At the ωB97M-V//ωB97X-D3(BJ) level, formation of the HfF3⁻ product ion from gas-phase HfF3(OH)⁻ by OH loss (remark: not checked against measurements) shows a dissociation energy at 0 K of 4.56 eV.
According to ωB97M-V//ωB97X-D3(BJ), the gas-phase dissociation 4-MeOC6H4NH2⁺ → C6H6NO⁺ (SMILES Nc1ccc([O])cc1) + CH3 (parent molecule: 4-methoxyaniline) (remark: not checked against measurements) has a dissociation energy at 0 K of 2.52 eV.
At the ωB97M-V//ωB97X-D3(BJ) level, the gas-phase dissociation WHF3⁻ → WF3⁻ + H (remark: not checked against measurements; a ground state's spin is unsure) shows a dissociation energy at 0 K of 3.13 eV.
At the ωB97M-V//ωB97X-D3(BJ) level, gas-phase fragmentation of the Si2F6⁻ anion to F⁻ and neutral SiF3SiF2 (parent molecule: hexafluorodisilane) (remark: not checked against measurements) shows a dissociation energy at 0 K of 4.09 eV.